DFT results

r²SCAN+D4 run on LiO (space group P-6m2, #187), (11-20) face, d_slab = 7.8 Å finished: E_surf = 1.16 J/m2
DFT (PBEsol) run on ZrPd5As (space group P4/mmm, #123), neutral antisite As on the Pd sublattice (As(Pd)) (11-fold site), supercell size: 28 atoms, reference: pure elements finished: defect formation enthalpy ΔHf = 1.74 eV
MS0 run on CsB3H8 (space group Cmcm), neutral B vacancy (3-fold site), 72-atom cell, from the pure elements (remark: doubtful: it includes the strain energy of another functional's geometry) finished: defect formation enthalpy ΔHf = 3.03 eV
DFT (r2SCAN) run on Zn4HfSnO8 (space group P2/m, #10) finished: unit-cell parameter a = 5.204 angstrom, length of lattice vector b = 3.253 angstrom, unit-cell edge length c = 9.615 angstrom
DFT (r2SCAN) run on Mg4NiO5 (space group C2/m, #12), (100) face, d_slab = 12.8 Å finished: vacuum work function = 4.21 eV
DFT (PBEsol) run on HfZr2N (space group R-3m, #166) (remark: without LO-TO splitting) finished: ω_max(Γ) = 491 cm⁻¹
mBEEF run on Ag2SiTe3 (space group Imm2, #44), (010) face, d_slab = 12.9 Å (remark: doubtful: it includes the strain energy of another functional's geometry) finished: E_surf = 0.14 J/m2
DFT (r2SCAN) run on Na5MoNO4 (space group Cmcm, #63), S atom occupying a N lattice site (S(N)), 1 out of 4 finished: substitutional energy = -0.30 eV
DFT (r2SCAN) run on CaCrO3 (space group Pnma, #62), (001) face, d_slab = 7.8 Å (remark: not the ground state) finished: mean distance to the closest neighbouring atom = 1.923 angstrom, film thickness t from the outermost nuclear positions = 7.280 angstrom, shortest interatomic distance d_min = 1.684 angstrom
hybrid DFT (HSE06) run on Zr4GaC2 (space group Cmcm), Hf substituting for Zr (4-fold site), 1 in 24 finished: DOS near EF (about ±0.4 eV) = 0.375 states/eV per atom
r²SCAN+D3(BJ) run on Li3OsO4 (space group C2/m), (010) surface, 5.8 Å film (remark: not the ground state) finished: magnetization M = 0.25 μB/atom
r²SCAN+SOC run on Ga6PSb5 (space group Pm, #6), Ge atom occupying a Ga lattice site (Ge(Ga)) (site 2 of 6), 1 out of 12 finished: DOS near EF (about ±0.4 eV) = 0.079 states/eV per atom
DFT (LDA) run on Zn4As2Se (space group Cmcm, #63), Sb atom occupying a Zn lattice site (Sb(Zn)) (4-fold site), 1 out of 16 (remark: doubtful: the moment doesn't fit the electron count, so bands are partly filled on this k-mesh) finished: calculated electronic gap between occupied and empty levels = 0.000 eV
DFT (PBEsol) run on Nb6IrSn (space group Pm-3, #200), Sb atom occupying a Sn lattice site (Sb(Sn)), 1 out of 4 finished: DOS near EF (about ±0.4 eV) = 1.050 states/eV per atom
DFT (LDA) run on Rh4NiZn (space group C2/m), (010) surface, 3.9 Å film (remark: doubtful: it includes the strain energy of another functional's geometry) finished: E_surf = 3.19 J/m2
DFT (PBEsol) run on MnNi5 (space group P-62m, #189) finished: frequency of the lowest Γ-point optical mode (negative values denote imaginary frequencies) = 152.9 cm⁻¹
BEEF-vdW run on WGeAs (space group C2/m, #12), (100) face, d_slab = 12.0 Å finished: vacuum work function = 5.03 eV
HSEsol run on CsAgBr2, slab cut parallel to the (100) plane, ca. 10 Å thick finished: E_vac − E_CBM = 2.76 eV
r²SCANh run on Ba2Ag2SeTeF2 (space group P4mm, #99), neutral interstitial H atom (H(i)), 32-atom host supercell finished: calculated widest DOS gap near the Fermi level EF = 1.529 eV, calculated electronic gap between occupied and empty levels = 1.529 eV, total magnetization of the cell = 1 μ_B, maximum spin magnetic moment on a single atom = 0.361 μ_B
DFT (r2SCAN) run on Sr2SiS4 (space group Ama2, #40), neutral interstitial Li atom (Li(i)), supercell size: 28 atoms, reference: pure elements finished: defect formation enthalpy ΔHf = 0.45 eV
DFT (r2SCAN) run on ScPd4Au5 (space group P-1, #2), (001) face, d_slab = 6.1 Å finished: E_surf = 1.33 J/m2
DFT (r2SCAN) run on Sc5Zn4Al (space group P4/mmm, #123), (101) face, d_slab = 9.7 Å finished: DOS near EF (about ±0.2 eV) = 0.912 states/eV per atom
PET-OMat-S (machine-learned potential) run on Ni2In2Bi (space group P3m1, #156), neutral antisite Ni on the Bi sublattice (Ni(Bi)), supercell size: 30 atoms, reference: pure elements finished: defect formation enthalpy ΔHf = -0.13 eV
PBEsol+SOC run on La2AlSi (space group Amm2, #38) finished: DOS near EF (about ±0.2 eV) = 0.930 states/eV per atom, mean Fermi speed = 2.604 10⁵ m/s